{"formula": "zinc blende gallium(III) phosphide", "sg": "F4̄3m, No. 216", "case": "oxygen–cadmium complex (O_P–Cd_Ga), q = 0, C3v", "xc": "RPBE at r2SCAN's lattice", "mean bond length d_O–Ga from the defect O to its 3 nearest Ga atoms (64-atom host supercell, 1×1×1 k-mesh) [Å]": 2.089}